First-principles data

formula	symmetry	system	functional	remark	calculated band gap [eV]
KLaTi₂O₆	P4/mmm, #123	+3% biaxial strain in the (100) plane	PBE	-	1.73
KMgSb	P4/nmm, #129	-4.5% biaxial strain in the (110) plane	PBEsol	-	1.19
CdSn₅O₆	Cm, #8	+1.5% uniaxial strain along [100], other dimensions held	LDA	-	0.29
NaKMnF₄	I4mm, #107	-	vdW-DF	-	1.31
GeGaSbTe₄	-	ultrathin sheet	r2SCAN	-	0.15
CdMnO2	R-3m	+2.25% biaxial strain in the (0001) plane	revPBE	not the ground state	0.00
TiReFeRh	P4mm, #99	-	PBEsol	-	0.00
WMoO6	P21	+2.25% uniaxial strain along [100]	HSE06@PBE	doubtful: the cells may differ in a second way, such as a distortion that only some of them made, so their differences needn't come from the stated change	3.02